Simulation summary

[DD-PBE0 on HSE06 geometries] aluminum nitride AlN, zirconium atom occupying an aluminum lattice site (Zr_Al), charge 0, spin 1/2, about Cs symmetry, nucleus: Al with 4 N at 1.87 to 1.92 Å, 2.95 Å from the atom with the most spin, mean of 2 alike: quadrupole coupling eQVzz/h of ²⁷Al = -4.08 MHz, net spin on the atom (in its Voronoi cell) = 0.019 electrons
[PBEsol on HSE06 geometries] theta-Al2O3 (C2/m, no. 12), magnesium–vacancy defect pair (Mg_Al–V_Al), charge -1, spin 3/2, on the Al site with 4 O at a mean 1.77 Å and the Al site with 6 O at a mean 1.93 Å, about Cs symmetry, nucleus: Al with 6 O at 1.85 to 1.95 Å, part of the defect, 3.6 Å from the atom with the most spin (remark: the ground state is unsure): quadrupole coupling eQVzz/h of ²⁷Al = 3.14 MHz, net spin on the atom (in its Voronoi cell) = -0.001 electrons